DFT results

The band of the bend of SiH bonded to three Si (2 modes per cell) at the reacting site after the step SiH4(g) → SiH3* + H* (at two neighbouring top atoms (bare Si and bare Si)) on Si(111) covered with hydrogen except at the reacting site (1.2 nm² surface cell) was studied in r2SCAN+rVV10 (remark: the product may have lower forms), where its harmonic freq. (intensity-weighted avg.) equals 629 cm⁻¹ and its harmonic frequency ω of the deuterated analog (D for H) equals 469 cm⁻¹. Within DFT-r2SCAN, MnP-type NiSi(010) with 7.0 H atoms per nm², deposited at random and annealed (mean of 2 samples, 114 Å² surface cell) is found to have a mean Ni-H bond length at the interface with the substrate, added-atom bonds only of 1.65 Å and a mean Si-H bond length at the interface with the substrate, added-atom bonds only of 1.49 Å. CHC(O)CHO* → CHC(O)CO* + H* on Cu(111) was studied in RPBE//rev-vdW-DF2 (remark: not checked against measurements), where its reaction energy relative to isolated adsorbed species, without coadsorbate interactions equals 0.63 eV. Within DFT-r2SCAN, cubic GaAs (F-43m, cubic) (under equibiaxial tensile strain in the (100) plane, relaxed along the normal) is found to have a ΔV/V_0 at 22% biaxial strain of 8.6 %, a ΔV/V_0 at 22.5% biaxial strain of 7.4 % and a ΔV/V_0 at 23% biaxial strain of 1.8 %. titanium substituting for zinc at the 180-degree domain wall on (21-30) in wurtzite ZnO (IDB*-type boundary kinked every 2½ cells, advancing by displacement of its kinks, defect in the +2 charge state, 89 Å² of wall per defect) was studied in r2SCAN on r2SCAN+rVV10 geometries (remark: not checked against measurements; uncorrected for its images' field, which can attract the wall), where its binding energy between defect and domain wall, E_b > 0 for attraction equals 0.144 eV and its absolute energy difference between the two domains equals 0.001 eV. Within harmonic transition-state theory on optB88-vdW//rev-vdW-DF2, the cleavage of adsorbed TiNBr into adsorbed TiBr and one N adatom on the (N,Ti)-terminated (100) face of TiN (remark: the same calculation in rev-vdW-DF2 missed its lab check on barriers; the saddle has no imaginary mode on a rigid slab) is found to have a log10 k_fwd (s⁻¹) at 200 °C of -21.7, a log10 k_fwd (s⁻¹) at 300 °C of -15.8, a log10 k_fwd (s⁻¹) at 400 °C of -11.6 and a common logarithm of the rate constant of the back reaction in s⁻¹ per site, at 300 °C and unit coverages of 10.9. adsorbed CH3N(C)CH2CNCH3 on Ni(111) was studied in rev-vdW-DF2, where its q_ads (Bader) equals -0.64 e, its ΔWF on adsorption, 0.85 nm² per adsorbate equals -1.81 eV and its ω_max of the adsorbate (harmonic) equals 3043 cm⁻¹. Sc_Al–O_N pair at the 180° (21-30) domain wall in wurtzite AlN (IDB* structure, kink-kink separation 2.5 cells, kink-mediated wall motion using the existing kinks, charge q = +1, defect at (0.333, 0.667, 0) + (-0.333, 0.333, 0) in nonpolar-parent fractional coordinates, areal density 1/(82 Å²) on the wall) was studied in PBEsol on r2SCAN+rVV10 geometries (remark: not checked against measurements; uncorrected for its images' field, which can attract the wall), where its binding energy between defect and domain wall, E_b > 0 for attraction equals 0.195 eV and its absolute energy difference between the two domains equals 0.000 eV. An O atom (bonded to 2 In and 1 Ga; 3.42 Å from the defect) at an O vacancy holding two H (charge +2; as one H on metal and a hydroxyl; the missing O was bonded to 1 In and 2 Ga; nearest metals Ga at 1.7 Å, Ga at 2.2 Å, In at 2.4 Å, In at 3.2 Å and Ga at 3.4 Å) in amorphous indium gallium oxide with an atomic In:Ga ratio of 3:1 was studied in HSE06 on r2SCAN geometries (remark: such values missed their lab check; a learned potential made the glass; includes a lasting rearrangement of the glass), where its ¹⁷O quadrupolar coupling constant C_Q equals 5.75 MHz. Within r2SCAN-D4//PBE0-D3(BJ), the gas-phase reaction Bi(OtBu)3 → Bi(OH)(OtBu)2 + Me2C=CH2 (remark: not checked against measurements) is found to have a ΔH‡ (298 K), one step of 207.2 kJ/mol. the loss of H⁺ from the C2H8NO⁺ cation to give neutral C2H7NO in water (ligand, in any protonation state: ethanolamine) was studied in ωB97M-V/SMD//B3LYP-D4 with 12 explicit outer waters (remark: the method's mean absolute error on like measurements is 1.1 log units), where its acid ionization constant (pK_a) at 25 °C equals 9.2 and its standard Gibbs energy of reaction (Δ_rG°) at 25 °C equals 52.5 kJ/mol. Within DD-PBE0 on HSE06 geometries, Cu on Zn's site next to a vacancy of Zn in wurtzite ZnO (P63mc) (charge 0, spin 3/2, about C1 symmetry, nucleus: Zn with 4 O at 1.94 to 2.01 Å, 3.18 Å from the atom with the most spin) (remark: sensitive to the k-mesh) is found to have a C_Q(⁶⁷Zn) of 16.3 MHz and a spin density integrated over the atom's Voronoi cell of 0.010 electrons. Within LAK on r2SCAN geometries, an In atom (bonded to 5 O at 2.04 to 2.34 Å) in InGaZnO4 (amorphous, low density, 5.24 g/cm³) (quenched structure 8, no defects) (remark: such values missed their lab check, which had only other elements; a learned potential made the glass) is found to have a quadrupole coupling constant C_Q of ¹¹⁵In of -322 MHz. the decomposition of surface-bound MoOCl4 to surface-bound MoOCl3 and Cl on Mo(110) with 23.2 coadsorbed B atoms per nm² (supercell area of 1.12 nm²) was studied in r2SCAN+rVV10//rev-vdW-DF2 (remark: the same calculation in rev-vdW-DF2 missed its lab check on clean surfaces' barriers; an adsorbed state may be short-lived), where its activation barrier relative to the adsorbed reactant equals 0.26 eV. Sc-substituted wurtzite AlN (50% cation-site substitution) (zero stress, one Al24Sc24N48 special quasirandom structure (SQS), single-domain) was studied in DFT-HSE06, where its piezoelectric modulus e33 equals 3.91 C/m2, its piezoelectric modulus e31 equals -0.90 C/m2, its piezoelectric modulus e15 equals -0.11 C/m2 and its e31,f equals -5.47 C/m2. Within HSE06 on r2SCAN geometries, an In atom (bonded to 5 O; 3.33 Å from the defect) (the higher in coupling of 2 such) at an O vacancy holding one H (charge -1; as H on metal; the missing O was bonded to 2 In, 1 Ga and 1 Zn; nearest metals In at 2.0 Å, Zn at 2.0 Å, Ga at 2.5 Å, In at 2.6 Å and Zn at 3.1 Å) in a-InGaZnO (In:Ga:Zn = 1:3:6) (remark: such values missed their lab check, which had only other elements; a learned potential made the glass; the structure isn't a minimum in HSE06; metals trap two of the electrons, and in HSE06 such forms are almost never as stable as charge +1; includes a lasting rearrangement of the glass) is found to have a quadrupole coupling constant C_Q of ¹¹⁵In of 242 MHz.